According to r2SCAN, Y3HfZr2P6 in C2/m has a mean atomic volume of 20.3 Å^3/atom.
According to SevenNet-l3i5 (machine-learned potential), W2Nb2Ge3Si5 in P4mm, tetragonal has a mean atomic volume of 14.7 Å^3/atom.